Computed values

DFT-r2SCAN predicts that Ca3CrN3 (#63) (evaluated at temperature T = 600 K) has a κL ∥ a (within one 100 nm grain) of 2.9 W m-1 K-1, a lattice contribution to the thermal conductivity along b within one grain of size 100 nm of 3.0 W m-1 K-1 and a lattice thermal conductivity κL of an individual 100 nm crystallite along the c axis of 3.6 W m-1 K-1. r²SCAN+U gives ZnMn3F8 (#21) (evaluated at temperature T = 300 K) a κL ∥ a (within one 100 nm grain) of 2.6 W m-1 K-1, a lattice contribution to the thermal conductivity along b within one grain of size 100 nm of 2.8 W m-1 K-1 and a lattice thermal conductivity κL of an individual 100 nm crystallite along the c axis of 2.4 W m-1 K-1. r²SCAN+U gives MgNiSi2O6 (C2/c) (at 600 K) a κL ∥ a (within one 100 nm grain) of 4.0 W m-1 K-1, a lattice contribution to the thermal conductivity along b within one grain of size 100 nm of 3.6 W m-1 K-1 and a lattice thermal conductivity κL of an individual 100 nm crystallite along the c axis of 6.5 W m-1 K-1. r²SCAN+U gives BaVAs2O8 (P21/c) (at 600 K) a κL ∥ a (within one 100 nm grain) of 0.84 W m-1 K-1, a lattice contribution to the thermal conductivity along b within one grain of size 100 nm of 0.90 W m-1 K-1 and a lattice thermal conductivity κL of an individual 100 nm crystallite along the c axis of 0.92 W m-1 K-1.